First-principles data

Task: estimate the GFN1-xTB (tight binding) result for SnSi11 (P-4m2, no. 115).
Answer: lowest zone-centre optic mode frequency (negative when imaginary) 50.26 cm⁻¹